{"compound": "CdGa4As4Te", "space_group": "R3m", "method": "DFT (PBEsol)", "remark": "without LO-TO splitting", "highest zone-center phonon frequency [cm-1]": 258}